Computed values

formula & case & functional & r(Cl-Zr) at the TS, bond formed [Å] & r(Si-F) at the TS, bond formed [Å] & interatomic Si-Cl distance in the activated complex (bond cleaved by the reaction) [Å] & interatomic F-Zr distance in the activated complex (bond cleaved by the reaction) [Å] & lower limit of the imaginary vibrational frequency at the transition state [cm^-1] \\
\hline
β-ZrF4(100) slab & ligand transfer F* + SiFCl3 → Cl* + SiF2Cl2, which hands Cl to a top Zr atom (originally bonded to 6 F), cell area 1.54 nm² & r2SCAN+rVV10 & 2.62 & 1.79 & 2.39 & 2.14 & 73 \\